Calculated properties

* InGaZnO4 (P2/m), Mg on Zn's site next to a vacancy of Zn, Ga and Zn ordered in rows, charge -1, spin 1/2, about C1 symmetry, nucleus: Mg with 5 O at 1.98 to 2.09 Å, part of the defect, 4.02 Å from the atom with the most spin: HSE06 (remark: this charge is never the stable one; the isotropic part lacks core polarization) ²⁵Mg HFC principal component Aii (smallest in magnitude) 0.08 MHz, intermediate-magnitude principal value of the ²⁵Mg hyperfine tensor 0.08 MHz, largest-magnitude ²⁵Mg A-tensor eigenvalue -0.11 MHz
* amorphous SiO₂ with 4.1 OH/nm², reaction O-H* + WCl5 → O-WCl4* + HCl at a full inhibitor layer of (dimethylamino)trimethylsilane (bound by SiMe3(NMe2) + H* → SiC3H9* + C2H7N; 2.8 per nm²), less one molecule per cell,, 1.45 nm² cell: rev-vdW-DF2//r2SCAN+rVV10 (remark: not checked against measurements; from a constrained structure, not a true saddle; one patch of a glass that a learned potential made; the slab has a lower form) ETS relative to the separated reactants 0.09 eV, activation barrier from the adsorbed state 0.74 eV, increase in TS energy caused by the inhibitor, relative to the uninhibited surface, each at its best site 0.45 eV
* reaction cyclo[CH(SiCl2)CHCHCHCH]* → cyclo[CH(SiCl)CHCHCHCH]* + Cl* on Ni/Si-terminated NiSi(010) (axes b < a < c): rev-vdW-DF2 (remark: not checked against measurements) reaction energy at infinite separation of the adsorbed species -0.19 eV
* gas-phase reaction ZnMe(NHEt) → ZnMe + NHEt: a collision-limit estimate on CCSD(T)//PBE0-D3(BJ) (remark: not checked against measurements) log10 of the upper limit to the high-pressure-limit rate constant (s⁻¹) at 200 °C -19.4, log10 of the upper limit to the high-pressure-limit rate constant (s⁻¹) at 300 °C -12.9, log10 of the upper limit to the high-pressure-limit rate constant (s⁻¹) at 400 °C -8.3
* reaction GeH₂(OH)₂(g) + e⁻ → GeH₂(OH)⁺(g) + OH(g) + 2e⁻: CCSD(T)//ωB97X-D3(BJ) (remark: not checked against measurements) thermochemical threshold Eth(0 K) 12.02 eV
* amorphous HfO₂ with 6.7 OH/nm², reaction Hf(NMe2)4 → HfC8H24N4(H)* (in which the surface's O-H bond parts, with what it took from the surface in brackets; Hf(NMe2)4 = tetrakis(dimethylamido)hafnium) at a full inhibitor layer of trimethoxy(phenyl)silane (bound by SiPh(OMe)3 + H* → SiC8H11O2* + CH4O; 2.5 per nm²), less one molecule per cell,, 1.19 nm² cell, gas at 10 Pa: transition-state theory on rev-vdW-DF2//r2SCAN+rVV10 (remark: not checked against measurements; one patch of a glass that a learned potential made; the reference layer relaxed to a lower form; with estimated vibrations) log10 of the forward rate constant from the adsorbed state (s⁻¹) at 250 °C 5.0
* gaseous SiH(OH)3, name: trihydroxysilane: B2GP-PLYP-D3(BJ)//ωB97X-D3(BJ) (remark: not checked against measurements) IP_vert 11.90 eV, IP_ad 10.55 eV
* amorphous GaZnO_x (Ga/Zn = 5/1), Zn atom (bonded to 3 O; to 4 O without the defect; 3.30 Å from the defect) at interstitial H (charge -1; as H on metal; nearest metals Ga at 1.5 Å, Ga at 1.8 Å, Ga at 3.0 Å, Ga at 3.1 Å and Ga at 3.2 Å): HSE06 on r2SCAN geometries (remark: such values missed their lab check; a learned potential made the glass; usually not the lowest form at this charge) C_Q (e²qQ/h) of ⁶⁷Zn 43.6 MHz
* initially clean Rh(100) after adsorption of 7.0 O atoms per nm², removal of one surface atom as Rh(g), 1.15 nm² cell: rev-vdW-DF2//r2SCAN+rVV10 (remark: not checked against measurements; an upper bound; r2SCAN+rVV10's magnetism here may be an artefact) minimum removal energy over the sites sampled, any ligands coming from the surface 6.82 eV
* 2H-aluminium nitride, C substitutional on Al, charge -2, spin 1/2, about Cs symmetry, nucleus: N with 4 Al at 1.80 to 2.16 Å, 2.78 Å from the atom with the most spin: HSE06 (remark: this charge is never the stable one) ¹⁴N A-tensor eigenvalue of smallest magnitude 10.1 MHz, intermediate-magnitude principal value of the ¹⁴N hyperfine tensor 10.1 MHz, largest-magnitude principal component of the nitrogen-14 hyperfine interaction 17.5 MHz, core polarisation term of the ¹⁴N isotropic HFCC -2.14 MHz
* Al3 cluster on Mo(110), lowest form found, unreacted with the surface: r2SCAN+rVV10 (remark: this method missed its lab check) Eb = [n E_adatom/slab − E_cluster/slab − (n − 1) E_slab]/n 0.24 eV, E_(N−1) + E1 − EN (adsorbed clusters and isolated adatom) 0.36 eV, E/atom above the bulk metal -0.71 eV, average binding energy per atom of the supported cluster, free-atom reference (positive = bound) 4.45 eV
* gas-phase reaction Al(CH3)2Cl → Al(CH3)Cl + CH3: a collision-limit estimate on ωB97M-V//PBE0-D3(BJ) with Lindemann falloff (remark: not checked against measurements) log₁₀ kub (s⁻¹), upper bound at T = 300 °C and p(N₂) = 100 Pa -14.7
* interstitial O in a TiN(001)/a-HfO₂/TiN(001) stack, 6.3 Å from the electrode's outer plane at interface 1, in the amorphous HfO2, 8.6×10¹³ per cm²: LAK (remark: one site in one model; includes a wider rearrangement of the stack; a lone defect's would differ; only one void was searched; not checked against measurements) defect formation energy for electrons exchanged with the electrode Fermi level, with respect to O₂ molecules -3.91 eV
* a-Si₃N₄ with 4.3 NH₂/nm² and 4.3 NH/nm², reaction Hhfac → hfac* + H* (by O-H scission, opening one of the surface's Si-N bonds; Hhfac = hexafluoroacetylacetone (enol)), 1.16 nm² cell: ωB97M-V//r2SCAN+rVV10 (remark: not checked against measurements; its edge-sharing tetrahedra may be unusually reactive; one patch of a glass that a learned potential made; the slab has a lower form) reaction energy with the products still adsorbed, referenced to the separated reactants -0.90 eV
* amorphous multicomponent oxide with In, Ga and Zn cations in a mole ratio of 3:1:2, O atom (bonded to 2 In and 1 Ga; 3.78 Å from the defect) at an O vacancy holding one H (charge +1; as H on metal; the missing O was bonded to 2 In and 2 Zn; nearest metals Zn at 1.9 Å, In at 2.1 Å, In at 2.9 Å, Zn at 3.1 Å and Ga at 3.1 Å): HSE06 on r2SCAN geometries (remark: such values missed their lab check; a learned potential made the glass) ¹⁷O NMR quadrupolar coupling parameter C_Q 5.64 MHz
* hydroxylated MgO(111), with 13.1 bridging OH per nm², reaction O-H* + InMe3 → O-InMe2* + CH4 (first ligand exchange), 0.91 nm² cell: HSE06-D3(BJ)//r2SCAN+rVV10 (remark: not checked against measurements) initial-state adsorption energy ΔE_ads (negative if energetically favourable) -1.34 eV, reaction energy from separated reactants to separated products -1.55 eV, energy of the adsorbed products relative to the separated reactants, prior to desorption -1.76 eV, energy cost of releasing the product molecule from the surface into the gas phase 0.21 eV
* NbPtSi (#62), r2SCAN structure, axes b < a < c: r2SCAN areal ballistic conductance for transport normal to the (111) plane 0.380 ×10¹⁵ S/m²
* Hf(NH₂)Br* → Hf(HBr)(NH)* on Hf/N-terminated HfN(100): harmonic transition-state theory on optB88-vdW//rev-vdW-DF2 (remark: the same calculation in rev-vdW-DF2 missed its lab check on barriers; the program warned about an electronic state; a pose with a barely broken bond is lower; probably too high; only an estimate, as no saddle converged) log₁₀ of the backward rate constant kb (s⁻¹) at 300 °C 12.1
* the gas-phase dissociative ionization e⁻ + InClI2 → InClI⁺ + I + 2 e⁻: r2SCAN-D4//ωB97X-D3(BJ) (remark: not checked against measurements) thermochemical threshold Eth(0 K) 10.35 eV
* 4H-SiC (P63mc), interstitial F, in its lowest form at each charge: HSE06 (remark: not checked against measurements) Fermi level above EV at which the stable charge state changes between +1 and -1, for a hydrostatic volume change of -1.5% 0.928 eV, Fermi level above EV at which the stable charge state changes between +1 and -1, for a hydrostatic volume change of +1.5% 0.954 eV, Fermi level above EV at which the stable charge state changes between +1 and -1, with -2% biaxial strain in the (001) plane 1.034 eV, Fermi level above EV at which the stable charge state changes between +1 and -1, with +2% biaxial strain in the (001) plane 0.681 eV, ε(+1/-1) − E_VBM for the lowest-energy orientation under [100] uniaxial stress at -1% strain 0.909 eV, ε(+1/-1) − E_VBM for the lowest-energy orientation under [100] uniaxial stress at +1% strain 0.873 eV
* gas-phase reaction ZnCl2(thf) → ZnCl2 + THF, thf: tetrahydrofuran: PBE0-D3(BJ) (remark: not checked against measurements) bond dissociation energy at 298 K (as an enthalpy) 71.3 kJ/mol, molar reaction entropy Δ_rS_m at 298 K and 1 bar 139 J/(mol K)
* B-ditantalum pentoxide, W substitutional on Ta: DD-RSH-CAM emission FWHM at 300 K for hole capture in charge state 0 0.77 eV
* reaction Ni(tmeda)Cl* + AlH(CH3)2Cl* → Ni(tmeda)(CH3)Cl* + AlH(CH3)Cl* on Al/Ni-terminated NiAl(110), tmeda: tetramethylethylenediamine: RPBE//rev-vdW-DF2 (remark: only an estimate, as no saddle converged; further bonds break past the saddle) activation barrier from reactants adsorbed at infinite separation 1.64 eV
* bare W(110), C atom (bonded to H, N and C, and to 2 W of the surface) of intact adsorbed pyridine, coverage 0.88 per nm²: PBEsol ΔSCF on r2SCAN+rVV10 geometries (remark: not checked against measurements) core-level C 1s binding-energy shift (relative to C bonded to H, N and C in gaseous pyridine, after adding the adsorbate-free surface's work function) -1.13 eV